Calculated properties

Formula & Functional & Result \\
\hline
the gas-phase reaction TiI4 + NH3 → TiI3(NH2) + HI & PBE0-D3(BJ) & magnitude of the imaginary vibrational frequency at the first-order saddle point 578 cm^-1; breaking N-H bond length in the transition state 1.398 Å; breaking Ti-I bond length in the transition state 4.359 Å; R$_{TS}$(I-H) for bond formation 1.809 Å; R$_{TS}$(Ti-N) for bond formation 1.928 Å \\
gas-phase reaction Ti(OtBu)4 + H2S → Ti(OtBu)3(SH) + tBuOH & PBE0-D3(BJ) & magnitude of the imaginary vibrational frequency at the first-order saddle point 762 cm^-1; breaking S-H bond length in the transition state 1.629 Å; breaking Ti-O bond length in the transition state 1.968 Å; R$_{TS}$(O-H) for bond formation 1.197 Å; R$_{TS}$(Ti-S) for bond formation 2.980 Å \\
gas-phase reaction MoCl4 + SiH4 → MoHCl3 + SiH3Cl & PBE0-D3(BJ) & magnitude of the imaginary vibrational frequency at the first-order saddle point 198 cm^-1; breaking Si-H bond length in the transition state 1.700 Å; breaking Mo-Cl bond length in the transition state 2.471 Å; R$_{TS}$(Mo-H) for bond formation 1.745 Å; R$_{TS}$(Cl-Si) for bond formation 2.459 Å \\
gas-phase reaction TiCp(OMe)3 + H2O → TiCp(OH)(OMe)2 + MeOH & PBE0-D3(BJ) & magnitude of the imaginary vibrational frequency at the first-order saddle point 777 cm^-1; breaking O-H bond length in the transition state 1.189 Å; breaking Ti-O bond length in the transition state 2.091 Å; R$_{TS}$(O-H) for bond formation 1.203 Å; R$_{TS}$(Ti-O) for bond formation 2.140 Å \\